First-principles data

PBEsol predicts that Ti8Al4CN3 in P2/m (remark: doubtful: the average over energy may be far from the value at the Fermi level itself, and can even change the other way) has a mean density of states in a window of roughly ±0.4 eV centred on EF of 0.446 states/eV per atom.
WC predicts that NbSiC2 in P63mc has a mean density of states in a window of roughly ±0.4 eV centred on EF of 0.405 states/eV per atom.
RPBE gives IrAl5 in R-3c (-0.8% biaxial strain in the (0001) plane) a mean density of states in a window of roughly ±0.4 eV centred on EF of 0.407 states/eV per atom, an E(ε) − E(0) of 1.471 meV/atom and an average of the two in-plane principal stresses (tension taken as positive) of -2.053 GPa.
PBEsol predicts that Co8Ta3Ti in P3m1, no. 156 (uniaxially strained by -0.75% along [0001]) has a mean density of states in a window of roughly ±0.4 eV centred on EF of 1.408 states/eV per atom, an E(ε) − E(0) of 0.905 meV/atom and a uniaxial stress (tension positive) of -2.951 GPa.
vdW-DF-cx predicts that TiZrN2 in C2/m, no. 12 has a mean density of states in a window of roughly ±0.4 eV centred on EF of 0.387 states/eV per atom.
PBE gives ZnAuNiPd in P4/nmm, no. 129 a mean density of states in a window of roughly ±0.4 eV centred on EF of 0.746 states/eV per atom and an energy per atom referenced to the F-43m atomic arrangement of 7.648 meV/atom.
PBEsol predicts that Mn3SnP in R-3m has a mean density of states in a window of roughly ±0.4 eV centred on EF of 0.580 states/eV per atom and a highest spin moment of any atom of 3.039 μB.
r2SCAN+D3(BJ)-ATM gives Nb4CN3 in P3m1, no. 156 (P3m1 chemical order, 12% hetero-pairs) a mean density of states in a window of roughly ±0.4 eV centred on EF of 0.394 states/eV per atom and an energy per atom referenced to the P-6m2 atomic arrangement of -25.01 meV/atom.
r2SCAN gives NbSSe in P-6m2 (P-6m2 order with 30% unlike pairs) (remark: doubtful) a mean density of states in a window of roughly ±0.4 eV centred on EF of 0.684 states/eV per atom.
WC predicts that Pb2Ag5O6 in P-31m, no. 162 (-0.5% equibiaxial strain in (11-20)) has a mean density of states in a window of roughly ±0.4 eV centred on EF of 0.118 states/eV per atom.
PBEsol gives MnFePtCo in P4mm (+2.4% biaxial strain in the (100) plane) (remark: doubtful) a mean density of states in a window of roughly ±0.4 eV centred on EF of 0.959 states/eV per atom, a highest spin moment of any atom of 3.234 μB, an E(ε) − E(0) of 14.59 meV/atom and an average of the two in-plane principal stresses (tension taken as positive) of 7.803 GPa.
PBEsol gives AlGa3N3P in P3m1, no. 156 ([11-20], [1-100] shear strain component = +1.5%) a mean density of states in a window of roughly ±0.4 eV centred on EF of 0.064 states/eV per atom, an E(ε) − E(0) of 0.725 meV/atom and a τ of 1.170 GPa.
revTPSS predicts that Ta5Zr2NbSi4 in Cmm2, no. 35 has a mean density of states in a window of roughly ±0.4 eV centred on EF of 0.595 states/eV per atom.
LDA gives Ga6N3P2As in P3m1, no. 156 (+1.2% equibiaxial strain in (0001)) a mean density of states in a window of roughly ±0.4 eV centred on EF of 0.072 states/eV per atom.
PBE+D3(BJ) predicts that Ti4S2Se3Te3 in P3m1, no. 156 has a mean density of states in a window of roughly ±0.4 eV centred on EF of 0.646 states/eV per atom, a Voigt–Reuss–Hill shear modulus of 10.51 GPa, an E_VRH of 28.85 GPa, an elastic tensor component C11 of 72.24 GPa, an elastic tensor component C12 of 49.95 GPa and an elastic tensor component C13 of 18.93 GPa.
PBEsol gives IrPtNi6Si8 in Pm a mean density of states in a window of roughly ±0.4 eV centred on EF of 0.279 states/eV per atom.
BLYP gives TeSe in Cmcm, no. 63 a mean density of states in a window of roughly ±0.4 eV centred on EF of 0.572 states/eV per atom.
PBE predicts that Hf2MoC3 in P63mc, no. 186 (uniaxially strained by +1.5% along [11-20]) has a mean density of states in a window of roughly ±0.4 eV centred on EF of 0.653 states/eV per atom.
PBE predicts that Cr3W2Ta3N4 in P4mm, no. 99 (at p = 2 GPa) has a mean density of states in a window of roughly ±0.4 eV centred on EF of 0.379 states/eV per atom.
PBEsol predicts that B7N4P3 in R3m, no. 160 (+1.5% equibiaxial strain in (0001)) has a mean density of states in a window of roughly ±0.4 eV centred on EF of 0.033 states/eV per atom, an E(ε) − E(0) of 5.473 meV/atom and an average of the two in-plane principal stresses (tension taken as positive) of 7.371 GPa.
PBEsol gives Cr3Nb2Ti3N8 in Pm, no. 6 (+3.6% equibiaxial strain in (010)) a mean density of states in a window of roughly ±0.4 eV centred on EF of 0.460 states/eV per atom, a spin polarization ratio near the Fermi energy of 2.71 %, a highest spin moment of any atom of 1.989 μB, an E(ε) − E(0) of 36.73 meV/atom and an average of the two in-plane principal stresses (tension taken as positive) of 16.57 GPa.
LDA predicts that Mo3ReS5Se3 in P3m1 (+1.6% biaxial strain in the (0001) plane, other dimensions held) (remark: doubtful) has a mean density of states in a window of roughly ±0.4 eV centred on EF of 0.248 states/eV per atom.
PBEsol gives Al11Ta2Ti3 in P4mm, no. 99 (uniaxially strained by +1.2% along [100]) a mean density of states in a window of roughly ±0.4 eV centred on EF of 0.411 states/eV per atom, an E(ε) − E(0) of 1.137 meV/atom and a uniaxial stress (tension positive) of 1.929 GPa.
PBE gives NiCo3Si8 in R-3m, no. 166 (uniaxially strained by +1% along [11-20]) a mean density of states in a window of roughly ±0.4 eV centred on EF of 0.280 states/eV per atom, an E(ε) − E(0) of 0.753 meV/atom and a uniaxial stress (tension positive) of 1.941 GPa.
r2SCAN predicts that Ru2P in Pnma (+0.5% biaxial strain in the (001) plane) has a mean density of states in a window of roughly ±0.4 eV centred on EF of 0.854 states/eV per atom.
vdW-DF-C09 predicts that Al3Nb2Ti3 in P63/mcm, no. 193 has a mean density of states in a window of roughly ±0.4 eV centred on EF of 0.867 states/eV per atom.
WC predicts that PtMg2 in P6222, no. 180 (-2% equibiaxial strain in (10-10)) has a mean density of states in a window of roughly ±0.4 eV centred on EF of 0.328 states/eV per atom.
optB88-vdW gives Mo2TiWTe8 in Pmm2, no. 25 (ε = +1.5% along [100], all other strain components zero) a mean density of states in a window of roughly ±0.4 eV centred on EF of 0.421 states/eV per atom.
PBE gives Rh3La in R-3m, no. 166 (at p = 9 GPa) a mean density of states in a window of roughly ±0.4 eV centred on EF of 0.891 states/eV per atom.
PBEsol gives Al10Cu2Co2Ir in P4mm, no. 99 (+1% equibiaxial strain in (001)) a mean density of states in a window of roughly ±0.4 eV centred on EF of 0.448 states/eV per atom and an E(ε) − E(0) of 1.747 meV/atom.
PBE predicts that Hf2Zr5N7 in C2/m (+2.4% biaxial strain in the (010) plane, other dimensions held) has a mean density of states in a window of roughly ±0.4 eV centred on EF of 0.338 states/eV per atom, an E(ε) − E(0) of 24.71 meV/atom and an average of the two in-plane principal stresses (tension taken as positive) of 12.70 GPa.
r2SCAN+SOC gives HfV3Nb2N6 in P3m1 a mean density of states in a window of roughly ±0.4 eV centred on EF of 0.621 states/eV per atom.